Computed values

formula  space group  case  functional  remark  result
Au3 Bi2 Cs1 Rb2  R-3m  -  PBEsol  -  reciprocal of the direction-averaged inverse hole effective mass 0.356 m_0; Hill-averaged shear modulus GH 9.02 GPa; Young's modulus E in the Hill approximation 23.30 GPa; C11 28.05 GPa; C12 11.66 GPa
Hg2 Pb2 Se1 Te3  R-3m  -  PBEsol  -  ΔEf -0.19 eV atom⁻¹
Al1 Ca3  Pm-3m  -  vdW-DF3-opt1  -  lowest zone-center optical phonon frequency (negative if imaginary) 117.4 cm⁻¹
Cd1 O6 Zn5  C222  same cell size and shape as MgZn5O6  RS-DDH+SOC  -  computed smallest direct gap 2.414 eV
Al5 As2 N2 Sb1  R3m  -  PET-OMAD-S (machine-learned potential)  -  C44 23.45 GPa; ν (Hill average) 0.380; longitudinal acoustic velocity (polycrystalline average) 5.302 km s⁻¹; polycrystalline transverse sound velocity 2.330 km s⁻¹; Debye temperature ΘD from the average sound velocity 298.0 K
Ba2TaMnO6  Fm-3m  -  r²SCAN+rVV10  not the ground state  volume per atom 13.2 Å^3/atom
CSi3  C2/m  -  PET-OMat-S (machine-learned potential)  -  lowest zone-center optical phonon frequency (negative if imaginary) 110.0 cm⁻¹
Mo3Rh  Immm  -  MACE-MPA-0 (machine-learned potential)  -  volume per atom 15.4 Å^3/atom